Computed values

With DFT-r2SCAN, we obtain for SrPtZn (space group Pnma) a quadrupole coupling size (Zn) of 8.83 MHz and a highest NQR line (Zn) of 2.62 MHz.
With DFT-r2SCAN, we obtain for MgAg3Ga2 (space group Cmmm) a quadrupole coupling size (Ga) of 5.46 MHz and a highest NQR line (Ga) of 2.73 MHz.
With DFT-r2SCAN, we obtain for Sr2ScPd4Sb3 (space group P-4m2) a quadrupole coupling size (Sc) of 12.9 MHz and a highest NQR line (Sc) of 2.76 MHz.
With r²SCAN+rVV10, we obtain for CsRbK2OBr2 (space group I4mm) a quadrupole coupling size (Rb) of 28.1 MHz, a highest NQR line (Rb) of 14.1 MHz, a field gradient Vzz (K) of -8.71 ×10²¹ V/m², a field gradient's asymmetry (K) of 0.14, a quadrupole coupling size (K) of 12.7 MHz and a highest NQR line (K) of 6.37 MHz.
Calculations on ScGaAl2O6 (space group C2/c) with DFT-r2SCAN yield a quadrupole coupling size (Ga) of 33.5 MHz, a highest NQR line (Ga) of 17.1 MHz, a field gradient Vzz (Al) of -1.40 ×10²¹ V/m², a field gradient's asymmetry (Al) of 0.11, a quadrupole coupling size (Al) of 4.95 MHz and a highest NQR line (Al) of 1.48 MHz.
With DFT-r2SCAN, we obtain for SrCa2ZnF8 (space group P2/m) a quadrupole coupling size (Ca) of 1.18 MHz, a highest NQR line (Ca) of 0.248 MHz, a field gradient Vzz (Zn) of 5.01 ×10²¹ V/m², a field gradient's asymmetry (Zn) of 0.82, a quadrupole coupling size (Zn) of 14.8 MHz and a highest NQR line (Zn) of 4.02 MHz.
Calculations on Sc2OsZn (space group P4/mmm) with DFT-r2SCAN yield a quadrupole coupling size (Zn) of 1.54 MHz and a highest NQR line (Zn) of 0.461 MHz.
With DFT-r2SCAN, we obtain for Y6Ga2O (space group P21/c) a quadrupole coupling size (O) of 0.781 MHz and a highest NQR line (O) of 0.222 MHz.
Calculations on LaNiIrSnP (space group P4/nmm) with DFT-r2SCAN yield a quadrupole coupling size (Ni) of 9.49 MHz, a highest NQR line (Ni) of 4.74 MHz, a field gradient Vzz (Sn) of -2.34 ×10²¹ V/m², a field gradient's asymmetry (Sn) of 0.00, a field gradient Vzz (P) of -3.52 ×10²¹ V/m² and a field gradient's asymmetry (P) of 0.00.
Calculations on TaMo2Si6 (space group C222) with DFT-r2SCAN yield a quadrupole coupling size (Mo) of 1.50 MHz and a highest NQR line (Mo) of 0.442 MHz.
Calculations on KLiTiS3 (space group C2/c) with DFT-r2SCAN yield a quadrupole coupling size (Li) of 0.036 MHz, a highest NQR line (Li) of 0.020 MHz, a field gradient Vzz (Ti) of -1.32 ×10²¹ V/m², a field gradient's asymmetry (Ti) of 0.80, a quadrupole coupling size (Ti) of 7.86 MHz and a highest NQR line (Ti) of 1.57 MHz.
Calculations on SrLa2Te4 (space group I-42d) with r²SCAN+rVV10 yield a quadrupole coupling size (La) of 25.4 MHz, a highest NQR line (La) of 5.33 MHz, a field gradient Vzz (Te) of -4.50 ×10²¹ V/m² and a field gradient's asymmetry (Te) of 0.68.
With r²SCAN+rVV10, we obtain for Ba3Mg2Bi2Sb2 (space group C2/m) a quadrupole coupling size (Bi) of 140 MHz, a highest NQR line (Bi) of 23.3 MHz, a field gradient Vzz (Sb) of 43.8 ×10²¹ V/m², a field gradient's asymmetry (Sb) of 0.27, a quadrupole coupling size (Sb) of 575 MHz and a highest NQR line (Sb) of 170 MHz.
Calculations on ZrTaC2 (space group P4/mmm) with DFT-r2SCAN yield a quadrupole coupling size (Ta) of 583 MHz and a highest NQR line (Ta) of 125 MHz.
With DFT-r2SCAN, we obtain for TlSrIO6 (space group P312) a quadrupole coupling size (O) of 8.55 MHz and a highest NQR line (O) of 2.42 MHz.
With DFT-r2SCAN, we obtain for C40 niobium digermanide a quadrupole coupling size (Ge) of 41.8 MHz and a highest NQR line (Ge) of 6.72 MHz.
With DFT-r2SCAN, we obtain for TaCrGaC (space group P63mc) a quadrupole coupling size (Cr) of 2.75 MHz, a highest NQR line (Cr) of 1.38 MHz, a field gradient Vzz (Ga) of -13.3 ×10²¹ V/m², a field gradient's asymmetry (Ga) of 0.00, a quadrupole coupling size (Ga) of 55.1 MHz and a highest NQR line (Ga) of 27.5 MHz.
Calculations on SrCa2Ni (space group Cmcm) with r²SCAN+rVV10 yield a quadrupole coupling size (Ca) of 0.902 MHz, a highest NQR line (Ca) of 0.192 MHz, a field gradient Vzz (Ni) of 1.75 ×10²¹ V/m², a field gradient's asymmetry (Ni) of 0.70, a quadrupole coupling size (Ni) of 6.84 MHz and a highest NQR line (Ni) of 3.68 MHz.
Calculations on Zr3CoAl3Sn2 (space group P-62m) with DFT-r2SCAN yield a quadrupole coupling size (Co) of 12.4 MHz, a highest NQR line (Co) of 2.66 MHz, a field gradient Vzz (Al) of -2.38 ×10²¹ V/m², a field gradient's asymmetry (Al) of 0.67, a quadrupole coupling size (Al) of 8.44 MHz and a highest NQR line (Al) of 2.36 MHz.
Calculations on TaMoIr6 (space group P-6m2) with DFT-r2SCAN yield a quadrupole coupling size (Mo) of 1.28 MHz and a highest NQR line (Mo) of 0.384 MHz.
Calculations on Ti3CoAl2C (space group Fd-3m) with DFT-r2SCAN yield a quadrupole coupling size (Co) of 6.29 MHz, a highest NQR line (Co) of 1.35 MHz, a field gradient Vzz (Al) of 0.88 ×10²¹ V/m², a field gradient's asymmetry (Al) of 0.00, a quadrupole coupling size (Al) of 3.13 MHz and a highest NQR line (Al) of 0.939 MHz.
With r²SCAN+U, we obtain for La2ZnCrO6 (space group P-1) a quadrupole coupling size (Zn) of 3.78 MHz, a highest NQR line (Zn) of 1.09 MHz, a field gradient Vzz (Cr) of -8.52 ×10²¹ V/m², a field gradient's asymmetry (Cr) of 0.06, a quadrupole coupling size (Cr) of 30.9 MHz and a highest NQR line (Cr) of 15.5 MHz.
Calculations on KTmS2 (space group R-3m) with DFT-r2SCAN yield a quadrupole coupling size (S) of 0.263 MHz and a highest NQR line (S) of 0.131 MHz.
Calculations on TiNb2Pt (space group P42/mmc) with DFT-r2SCAN yield a quadrupole coupling size (Nb) of 77.9 MHz and a highest NQR line (Nb) of 13.0 MHz.
With r²SCAN+rVV10, we obtain for KSrHgI5 (space group C2/c) a quadrupole coupling size (Sr) of 30.5 MHz and a highest NQR line (Sr) of 5.06 MHz.
With DFT-r2SCAN, we obtain for Sr2Mg2Ga (space group C2/c) a quadrupole coupling size (Mg) of 4.74 MHz, a highest NQR line (Mg) of 1.33 MHz, a field gradient Vzz (Ga) of -2.43 ×10²¹ V/m², a field gradient's asymmetry (Ga) of 0.19, a quadrupole coupling size (Ga) of 10.1 MHz and a highest NQR line (Ga) of 5.06 MHz.
Calculations on NaBiCd2Cl8 (space group P2/m) with r²SCAN+rVV10 yield a quadrupole coupling size (Bi) of 150 MHz, a highest NQR line (Bi) of 24.9 MHz, a field gradient Vzz (Cd) of -1.94 ×10²¹ V/m² and a field gradient's asymmetry (Cd) of 0.25.
Calculations on Ba8SrMg4H (space group I4/m) with DFT-r2SCAN yield a quadrupole coupling size (Mg) of 1.94 MHz, a highest NQR line (Mg) of 0.567 MHz, a field gradient Vzz (H) of -0.10 ×10²¹ V/m², a field gradient's asymmetry (H) of 0.00, a quadrupole coupling size (H) of 0.0072 MHz and a highest NQR line (H) of 0.0054 MHz.
Calculations on 3R-CaGe2 (space group R-3m) with DFT-r2SCAN yield a quadrupole coupling size (Ge) of 39.3 MHz and a highest NQR line (Ge) of 6.56 MHz.
With r²SCAN+rVV10, we obtain for CaMg2BiAs (space group P3m1) a quadrupole coupling size (Bi) of 187 MHz, a highest NQR line (Bi) of 31.1 MHz, a field gradient Vzz (As) of -2.77 ×10²¹ V/m², a field gradient's asymmetry (As) of 0.00, a quadrupole coupling size (As) of 20.9 MHz and a highest NQR line (As) of 10.4 MHz.
With r²SCAN+rVV10, we obtain for BaCuAs (space group P63/mmc) a quadrupole coupling size (Cu) of 59.9 MHz, a highest NQR line (Cu) of 30.0 MHz, a field gradient Vzz (As) of -7.35 ×10²¹ V/m², a field gradient's asymmetry (As) of 0.00, a quadrupole coupling size (As) of 55.2 MHz and a highest NQR line (As) of 27.6 MHz.
Calculations on La2Ni4Sb3As (space group P-4m2) with DFT-r2SCAN yield a quadrupole coupling size (As) of 88.1 MHz and a highest NQR line (As) of 44.1 MHz.